Computed values

LAK on r2SCAN geometries predicts that a Zn atom (bonded to 4 O at 1.92 to 2.02 Å) in amorphous In-Ga-Zn oxide (In:Ga:Zn = 3:1:1) (defect-free, quenched sample 5) (remark: such values missed their lab check; a learned potential made the glass) has a C_Q (e²qQ/h) of ⁶⁷Zn of -18.9 MHz.
ωB97X-D3(BJ) predicts that gaseous Ir(OH)4F2 has a molecular dipole moment of 1.26 D.
r2SCAN gives the (Si_Ge + Li_i) complex in germanium (at the measured lattice, charge +1, C2v symmetry, atom: the defect's Si, with 4 Ge and 1 Li as neighbours) an ωE (stiffest axis, all other atoms clamped) of 352 cm⁻¹, a single-atom vibrational frequency along the axis of intermediate stiffness with all other atoms frozen of 345 cm⁻¹ and an Einstein wavenumber along the softest principal axis (all other atoms fixed) of 324 cm⁻¹.
r2SCAN-D4//ωB97X-D3(BJ) gives the pre-reaction complex for the gas-phase abstraction reaction Si(OCH3)4 + O → Si(OCH2)(OCH3)3 + OH (triplet spin state) (remark: not checked against measurements) a H − H(separated reactants) at 298 K of -13.3 kJ/mol.
r2SCAN ΔSCF on HSE06 geometries predicts that an O atom (bonded to 3 Al at 1.76 to 1.84 Å; 2.2 Å from the defect's centre; 3.6 Å into the amorphous Al2O3 from the interface) at an O vacancy (charge 0; 5.1 Å into the amorphous Al2O3 from the interface) in a stack of amorphous InGaZn4O7 with an amorphous Al2O3 overlayer (remark: atoms' shifts narrowly missed their lab check; one small model of the interface) has an O 1s XPS peak shift toward higher binding energy from the average position inside the amorphous Al2O3 before the defect is introduced of 0.21 eV.
r2SCAN predicts that O on As's site in zinc-blende GaAs (F-43m) (charge +1, C3v symmetry, local vibrational mode: the highest of 2, 2-fold degenerate) has a Δω_harm (¹⁶O → ¹⁸O at the defect O) of -20.6 cm⁻¹.
ωB97X-D3(BJ) predicts that gaseous CoFCl(tmeda)⁺ (quintet, cation of: chlorofluoro(tetramethylethylenediamine)cobalt) has a zero point energy (ZPE) of 6.352 eV.
r2SCAN+rVV10 gives SiMe3(NMe2) adsorbed on bare anatase TiO2(001) (intact molecule, surface coverage 0.78 nm^-2) (remark: the clean slab may have lower forms; the real surface's reconstruction is left out) a shortest bond from adsorbate N to surface Ti of 2.19 Å, a largest-magnitude change in Si-N bond length on adsorption (signed) of 0.095 Å, a largest-magnitude change in C-N bond length on adsorption (signed) of 0.046 Å and a largest-magnitude change in Si-C bond length on adsorption (signed) of -0.018 Å.